| Formula | System | Theory | Electron effective mass [m_e] |
|---|---|---|---|
| tetradymite-type Bi2Se2Te | +1.2% strain applied along the [0001] axis | DFT-LDA | 0.13 |